Computed values

formula; symmetry; functional; calculated min. direct gap [eV]; bandgap calculated with spin–orbit coupling (SOC) [eV]; calculated smallest same-k valence-to-conduction gap with SOC [eV]
trigonal Rb₂Y₂TeSe₃; P3m1; DFT-HSE06; 2.91; 1.72; 2.66